First-principles data

- Fe3Li4Na9O27Ti5Zr3 (space group No. 143): HSE06, on the structure from r2SCAN ion-clamped dielectric constant from the HSE06 hybrid functional 3.87